Computed values

| Formula | Symmetry | Theory | Remark | net magnetization [Bohr magnetons per atom] |
|---|---|---|---|---|
| stannite ZnCu2SiSe4 | - | r2SCAN meta-GGA | - | 0.00 |
| Co16Ta6Si7 | Fm-3m, cubic | r2SCAN meta-GGA | the magnetic order is undecided | 0.00 |
| V2SrO6 | Pnma, orthorhombic | r²SCAN+U | - | 0.00 |
| V6NbBiSr4O22 | P1, triclinic | r2SCAN meta-GGA | the magnetic order is undecided | 0.06 |
| Zn5Ca | P6/mmm, hexagonal | r²SCAN+rVV10 | - | 0.00 |
| In4Si2O9HF3 | Pc, monoclinic | r2SCAN meta-GGA | - | 0.00 |
| Al2BiSb | I-42d | HSE06+D3 | - | 0.00 |
| V2Ca3O8 | C2/m, monoclinic | r²SCAN+U | - | 0.00 |